Computed values

## NbLuO4 (P-4m2)
PBE results
remark: doubtful
average electron effective mass: 0.60 m0

## BiSb3S2Te4 (R3m), +2.4% biaxial strain in the (001) plane
HSE06 results
remark: doubtful: the gap is so narrow that the bands may be crossed or inverted
calculated energy gap: 0.12 eV

## FeTiLa2O6 (P4/mmm)
PBEsol results
net magnetic moment μ: 0.14 μB/atom

## Ga7Cr5Tm (Imm2)
PBE results
a-axis lattice constant: 5.080 Å
unit-cell edge length b: 8.711 Å
cell length c: 8.800 Å

## Ga6As2PSb3 (P31m)
r2SCAN results
volume per atom: 25.3 Å³ per atom

## ordered CuS0.5Se0.5 (P-6m2), at a pressure of 6 GPa
PBE results
(V − V_0)/V_0: -6.918 %

## rock-salt LiCl (Fm-3m), -1% biaxial strain in the (001) plane
r2SCAN results
remark: doubtful
average nearest-neighbor distance: 2.515 Å
minimum first-shell coordination distance d_min of Li: 2.515 Å
distance from lithium to the furthest atom in its first coordination sphere: 2.566 Å
strain perpendicular to the (001) plane: 1.005 %

## WMoO4 (P-6m2)
PBE results
average electron effective mass: 0.63 m0

## ordered ZnSi0.5Ge0.5Sb2 (Pc)
PBEsol results
enthalpy of formation: 0.06 eV/atom

## TiGePTe2, sheet, +2% biaxial strain in its plane
PET-OMat-S (machine-learned potential) results
remark: without LO-TO splitting
highest Γ-point phonon frequency: 266 cm^-1

## Zr2SbSi3 (C2/m), in the Zr2GeSi3 lattice
PBE results
near-Fermi-level density of states (DOS, window half-width ≈ 0.4 eV): 0.409 states/eV per atom

## Be2TaVC2 (P-6m2), on the lattice of Be2TaVB2
PBEsol results
average nearest-neighbor distance: 2.025 Å
C-site bond length averaged over the 3 nearest neighbours: 1.853 Å

## YScSi2O7 (C2)
PBE results
volume per atom: 12.5 Å³ per atom

## NbHf3O8 (P2/m)
PBE results
remark: doubtful
near-Fermi-level density of states (DOS, window half-width ≈ 0.4 eV): 0.254 states/eV per atom

## Mo (Im-3m)
AM05 results
near-Fermi-level density of states (DOS, window half-width ≈ 0.2 eV): 0.613 states/eV per atom
average band velocity magnitude at E_F: 8.081 10⁵ m/s

## TaGe (R-3m)
r2SCAN results
remark: doubtful: it includes the strain energy of another functional's geometry
enthalpy of formation: 0.58 eV/atom

## InBN2 (P3m1)
LAK results
average electron effective mass: 0.20 m0

## SiO2 (P6322), +0.75% biaxial strain in the (11-20) plane
r2SCAN results
remark: doubtful
directionally averaged hole effective mass (harmonic mean): 1.698 m0

## EuPdPtAs2 (P4/nmm)
PBE results
enthalpy of formation: -0.79 eV/atom

## anatase TiO2
PBE results
average electron effective mass: 0.60 m0
lab value: electron mass = 1 m_e (anatase, smallest effective mass, slightly oxygen-deficient)

## TiEuO2S (P4/mmm)
MACE-MPA-0 (machine-learned potential) results
lowest zone-center optical phonon frequency (negative if imaginary): -192.8 cm^-1

## ordered Sn0.2Si0.8C (I-4)
MACE-MPA-0 (machine-learned potential) results
volume per atom: 11.5 Å³ per atom

## PdSi (Pm-3m)
PET-OMat-S (machine-learned potential) results
shear modulus (VRH average): 16.83 GPa
isotropic Young's modulus in the Voigt–Reuss–Hill (VRH) scheme: 48.84 GPa
C11: 185.8 GPa
C12: 156.1 GPa
C44: 18.32 GPa
Hill-averaged Poisson ratio: 0.451

## ordered Sn0.25Ge0.5Si0.25O2 (Imm2), at a pressure of 4 GPa
mBJ results
calculated direct gap E_g,dir: 3.838 eV

## Ca6AuSiN2 (Fm-3m)
r2SCAN results
near-Fermi-level density of states (DOS, window half-width ≈ 0.2 eV): 0.575 states/eV per atom
shear modulus (VRH average): 39.19 GPa
isotropic Young's modulus in the Voigt–Reuss–Hill (VRH) scheme: 96.76 GPa
C11: 112.8 GPa
C12: 34.70 GPa
C44: 39.29 GPa

## Zn2CaP2 (P-3m1), -1.5% equibiaxial strain in (11-20)
PBE+D3 results
average electron effective mass: 0.33 m0

## BiAgCl4 (C2/m)
PBE+D3(BJ) results
volume per atom: 27.6 Å³ per atom

## Mn3CaSr2O9 (Fmm2)
r2SCAN results
net magnetic moment μ: 0.60 μB/atom

## HgK2O2 (I4/mmm), uniaxial strain ∥ [110]: -1%
PBEsol results
remark: without LO-TO splitting
highest Γ-point phonon frequency: 615 cm^-1

## Al3As2Sb (P3m1), +1% equibiaxial strain in (10-10)
HSE06 results
calculated energy gap: 1.34 eV

## IrRh2Sn (I4/mmm), +3.6% uniaxial strain along [001]
LDA results
calculated energy gap: 0.00 eV

## HfRu2CaO6 (R32)
MACE-MPA-0 (machine-learned potential) results
volume per atom: 11.2 Å³ per atom